Simulation summary

When B at the Cu/rock-salt TaN coincidence interface (Cu(111) ∥ TaN(111), Ta-terminated) (Γ = 1/0.72 atoms/nm², 13:9 interface supercell, twisted by 13.9°, TaN lattice strained -2.3% and -2.3%) is calculated with RPBE (remark: not checked against measurements; an idealized interface, with no sites tried inside the TaN; the partner has distorted), the lowest segregation energy, referenced to an interstitial site in bulk Cu (negative values favour segregation) is -1.34 eV.
When H at the Σ5 (001) twist grain boundary in fcc Cu (one solute atom per 0.64 nm²) is calculated with r²SCAN (remark: this method missed its lab check), the lowest segregation energy, referenced to an interstitial site in bulk Cu (negative values favour segregation) is -0.19 eV.